Computed values

Formula & Space group & Case & Theory & Remark & Energy above its best site at the step [eV] \\
\hline
TiN & Fm-3m & adsorbed atomic F on the (100) surface, unreconstructed, with the step along [010], on the vicinal (501) surface with terraces 10.5 Å wide, one F per 8.4 Å of step, with F at the step, bonded to 1 Ti of the step's edge & PBEsol & not checked against measurements; on a coarse k-mesh; may be a saddle & 0.37 \\